Calculated properties

## Nb₈Mo₆FeNi (Fmmm)
r²SCAN results
mean atomic volume: 16.1 Å³ per atom

## CuCo₅Ge₃ (P6₃/mcm)
PET-OMat-S (machine-learned potential) results
mean atomic volume: 11.8 Å³ per atom

## YVNi₂Sn₂ (R3m)
MACE-MPA-0 (machine-learned potential) results
mean atomic volume: 19.5 Å³ per atom

## Hf4InC2Sb (P-6m2)
r²SCAN results
mean atomic volume: 17.4 Å³ per atom

## FeMnO₃ (P2₁/m)
MACE-MPA-0 (machine-learned potential) results
mean atomic volume: 11.4 Å³ per atom

## Y₂PdGe (P2₁/m)
r²SCAN results
mean atomic volume: 23.0 Å³ per atom

## Ag₂S₃ (R3̄m), external pressure of 5 GPa
r2SCAN+D3(BJ) results
mean atomic volume: 16.7 Å³ per atom

## HfZr3Si8 (Cm), Cm order
PBEsol results
mean atomic volume: 16.2 Å³ per atom